Computed values

trigonal SnCdS2 in P-3m1
functional: r²SCAN
formation energy per atom: -0.49 eV atom⁻¹

tetragonal CdHgZn2S4 in I-42m
functional: PBEsol
electron effective mass: 0.11 mₑ